Simulation summary

* InGaZnO4 (space group No. 10), N–N defect pair (N_O–N_O), ordered alloy structure: hybrid DFT (HSE06) (remark: N_O–N_O(+3) may not be converged; the host may rearrange around N_O(+3); N_O(+3) may not be converged) binding energy (positive if bound) for (N_O-N_O)³⁺ formed from N_O⁰ + N_O³⁺ 3.36 eV
* monoclinic ZrO2, Y–C defect pair (Y_Zr–C_O): DFT (r2SCAN) (remark: C_O–Y_Zr(+5) may not be converged; C_O(+6) may not be converged) binding energy (positive if bound) for (C_O-Y_Zr)⁵⁺ formed from C_O⁶⁺ + Y_Zr⁻ 1.42 eV